At the DFT-HSE06 level, C15H11N3O4S in P21 shows a theoretical lowest direct bandgap of 2.31 eV and a theoretical band gap including spin-orbit coupling of 2.31 eV.